Simulation summary

| compound | symmetry | case | method | remark | E_surf [J m⁻²] | lab value |
|---|---|---|---|---|---|---|
| Ru3RhCo2Al6 | P2/m | (100) facet, 18.6 Å thick film | MACE-MPA-0 (machine-learned potential) | - | 2.4 | - |
| CoFe | Cmmm | (010) facet, 4.0 Å thick film | GGA-PBE | - | 2.2 | - |
| rammelsbergite (nickel diarsenide) | - | (010) facet, 14.4 Å thick film | MACE-MPA-0 (machine-learned potential) | - | 0.7 | - |
| ordered Ta0.5Nb0.5P | Cm | (010) facet, 6.7 Å thick film | SevenNet-l3i5 (machine-learned potential) | - | 2.3 | - |
| orthorhombic ruthenium diboride | - | (100) facet, 5.7 Å thick film | DFT-LDA | doubtful: it includes the strain energy of another functional's geometry | 3.0 | - |
| B2 KCl | Pm-3m | (110) surface, 13.6 Å film | GGA-PBE | - | 0.2 | KCl (Fm-3m): surface energy 0.11 J/m² (298 K) |
| AgAl3 | C2/m | (001) facet, 9.9 Å thick film | EAM (force field) | - | 1.1 | - |
| La2Cu2In | P4/mbm | (101) facet, 5.3 Å thick film | GGA-PBE | - | 0.9 | - |
| ordered In0.2Ga0.8P0.2Sb0.8 | Cm | (010) facet, 6.4 Å thick film | PBEsol+D3(BJ) | doubtful: it includes the strain energy of another functional's geometry | 0.8 | - |
| TiPdSi2 | P21/m | (001) surface, 13.7 Å film | GGA-PBEsol | - | 2.1 | - |
| CsCl-type cesium iodide | - | (110) facet, 9.9 Å thick film | PBE+rVV10L | doubtful: it includes the strain energy of another functional's geometry | 0.2 | - |
| frohbergite (iron ditelluride) | - | (010) facet, 15.4 Å thick film | PET-OMat-S (machine-learned potential) | - | 0.7 | - |